Simulation summary

compound  system  functional  remark  calculated slab band gap before the recoil [eV]
amorphous HfO2 with 6.7 OH per nm², then modified (OH replaced by Br: 3.3 per nm²)  recoil ejection of Hf from the surface, kick along the outward normal to the Hf atom, which has 5 Hf-O and 2 Hf-Br bonds to the surface and lies 3.55 Å below the highest atom, 1.19 nm² cell at 0 K  DFT (r2SCAN)  a learned potential made the glass; on a coarse k-mesh that may miss the band edges  3.97